{"formula": "scandium trialuminide", "sg": "Pm3̄m", "case": "vacancy-assisted niobium migration, Al sublattice, paired with V_Al, rich limits at the elemental references or the onset of spontaneous vacancy formation, other compounds not considered", "xc": "RPBE on r2SCAN geometries", "remark": "the same calculation in r2SCAN missed its lab check; sensitive to the numerical settings; diffusion in real samples may be far faster", "Al-rich activation energy for diffusion via equilibrium vacancies [eV]": 2.56, "Sc-rich activation energy for diffusion via equilibrium vacancies [eV]": 1.98}
{"formula": "tantalum disilicide", "sg": "P6₂22", "case": "vacancy-assisted cobalt migration, Si sublattice, paired with V_Si, rich limits at the elemental references or the onset of spontaneous vacancy formation, other compounds not considered", "xc": "PBEsol on r2SCAN geometries", "remark": "the same calculation in r2SCAN missed its lab check; diffusion in real samples may be far faster", "Ta-rich activation energy for diffusion via equilibrium vacancies [eV]": 2.46, "Si-rich activation energy for diffusion via equilibrium vacancies [eV]": 3.33}